First-principles data

## HZO (I-4m2, no. 119), +3% shear, axes [110] and [001]
PET-OMat-S (machine-learned potential) results
energy relative to the unstrained cell: 1.148 meV/atom
shear stress: 0.789 GPa